Formula & Symmetry & Method & E$_{form}$ [eV atom⁻¹] \\
\hline
hexagonal Pd$_{2}$YSb & P6$_{3}$/mmc, no. 194 & PET-OMat-S (machine-learned potential) & -0.89 \\